Simulation summary

Bi2InS4Cl (space group C2/m), (010) surface, 7.8 Å film by r2SCAN+rVV10 -> EA 3.93 eV
Co4Cu (space group R-3m, rhombohedral), (10-11) surface, 8.5 Å thick by N12 -> magnetic moment per atom 1.27 μ_B/atom
alpha-Li2O, (311) surface, 5.5 Å thick by r²SCAN -> EA 1.16 eV
Si4C3Ge (space group Pmm2), P substituting for C (site 2 of 2), 1 in 12 by LDA -> electronic density of states near the Fermi level (within about 0.4 eV) 0.151 states/eV per atom
VCdI4, neutral V-on-I antisite (next to 1 Cd and 2 V) in a sheet, 36-atom cell, from the pure elements by MACE-MPA-0 (machine-learned potential) -> defect formation energy 4.45 eV
InAl5As6 (space group C2, monoclinic), neutral As self-interstitial, supercell size: 48 atoms by TM -> theoretical highest occupied to lowest unoccupied eigenvalue gap 0.129 eV
Hf6MnAs2 (space group P31m) by HSE06 -> electronic density of states near the Fermi level (within about 0.4 eV) 0.432 states/eV per atom, spin polarization around the Fermi energy -5.77 %, highest spin moment of any atom 2.936 μ_B
Ga3AlP2Sb2 (space group P3m1, trigonal) by PET-OMAD-S (machine-learned potential) -> average volume per atom 24.2 Å³/atom
AgHgF6 (space group P-1, triclinic), neutral F self-interstitial, 32-atom cell, μi = μi(pure element) by HSE06 (remark: doubtful: it includes the strain energy of another functional's geometry) -> defect formation energy 0.62 eV
kesterite Cu2ZnGeS4 (space group I-4, tetragonal), Cd substitutional on Ge, site fraction 1/4 by r²SCAN -> unit-cell edge length a 5.311 Å, lattice parameter c 10.70 Å, average distance from the impurity site to the 4 nearest atoms 2.480 Å, volume change per atom 1.753 %
LiAuHg4In2S8 (space group Pm, monoclinic) by PBEsol+D3(BJ) -> direction-averaged hole mass mh (harmonic mean) 1.794 m_0
Ti5Se4 (space group I4/m, tetragonal), Li substitutional on Ti (12-fold site), 10% Li doping by PBEsol -> electronic density of states near the Fermi level (within about 0.4 eV) 0.698 states/eV per atom